Simulation summary

A neutral Si vacancy (site 3 of 5) in Ru8GeSi7 (P4/mmm) (32-atom cell, from the pure elements) was studied in HSE06 hybrid DFT (remark: doubtful: it includes the strain energy of another functional's geometry), where its formation enthalpy equals 1.3 eV.